DFT results

Compound  Case  Functional  Remark  pre-reaction adsorption energy (negative = favorable) [eV]  Relative energy of the product (separated reactants = 0) [eV]
fluorine-passivated Si(100)-2×1 surface with one fluorine atom on each dimer atom  etch step (*Si)2(*SiF)SiF + CF2(g) → (*Si)2SiF-CF2-*SiF (CF2 inserting into the Si-Si dimer bond), periodic slab with a lateral area of 1.18 nm²  HSE06-D3(BJ)//r2SCAN+rVV10 with a ωB97M-V cluster correction  not checked against measurements  -0.30  -2.46